With PBEsol, we obtain for carbon-site lanthanum (La$_\text{C}$) in 4H-SiC (P6$_{3}$mc, no. 186) (4H polytype, hexagonal C site, charge state +3, La relaxed off-center) (remark: from a small supercell, whose images affect the defect strongly) a minimum principal value of the onsite force-constant tensor Φ$_{ii}$ of the lanthanum atom of 8.1 eV/Å², an intermediate principal on-site spring constant k$_{mid}$ of lanthanum of 20.7 eV/Å² and a largest eigenvalue of the on-site force-constant matrix of La of 29.5 eV/Å².